* Ge1 Ni1 Zn1 in F-43m: r²SCAN width of the spectral range with hyperbolic behavior 0.00 eV, C* value in CIELAB colour space 8, L* 74, CIELAB a* 7, CIE b* 2, lowest plasma energy E_p over electric-field directions 8.15 eV
* Cs1 Lu1 O2 in P63/mmc: r²SCAN (remark: without LO-TO splitting) highest optical phonon frequency at Γ 485 cm⁻¹
* Ce3 Nd2 O9 in I-4m2: r²SCAN ΔE_f -3.62 eV per atom
* O6 Pb3 Ti1 in P4bm: r²SCAN ΔE_f -1.78 eV per atom